Simulation summary

With r2SCAN+rVV10, we obtain for tetragonal Ag2 Cl7 Cs1 Rb2 [I4/mmm, #139] a reflectivity (450 nm) of 1 %, a reflectivity (550 nm) of 4 %, a reflectivity (633 nm) of 19 % and a reflectivity (650 nm) of 25 %.